DFT results

Crystal, Symmetry, Case, Theory, Remark, Result
LaYP2, R-3m, "(11-20) face, film thickness 10.2 Å", vdW-DF-C09, -, D(E) averaged from about 0.2 eV below to about 0.2 eV above EF 0.332 states/eV per atom
Ca3Mg2Ag, C2/m, "neutral hydrogen in an interstitial position, 36-atom host supercell, chemical potentials taken from the elemental phases", hybrid DFT (HSE06), doubtful: it includes the strain energy of another functional's geometry, formation energy E_f -0.39 eV
TiMo4S8Se2, -, "neutral Se-on-Mo antisite (site 3 of 4) in a sheet, 30-atom cell", hybrid DFT (HSE06), doubtful, electron work function 5.77 eV
Sr2PdAuIn4, Amm2, "(010) face, film thickness 6.8 Å", DFT (r2SCAN), -, D(E) averaged from about 0.2 eV below to about 0.2 eV above EF 0.542 states/eV per atom
Ru2CoNiAl4, I4/mmm, "(100) face, film thickness 6.2 Å", hybrid DFT (HSE06), -, D(E) averaged from about 0.2 eV below to about 0.2 eV above EF 0.316 states/eV per atom
Sn2Te5, C2/m, "(100) face, film thickness 11.7 Å", DFT-PBEsol, -, surface energy γ 0.13 J m⁻²
Mg6AuZn, I4/mmm, "(100) face, film thickness 4.6 Å", DFT (r2SCAN), -, electron work function 3.96 eV
LaCo2Ga5, Immm, "(010) surface, 13.7 Å film", HSE03, -, D(E) averaged from about 0.2 eV below to about 0.2 eV above EF 0.386 states/eV per atom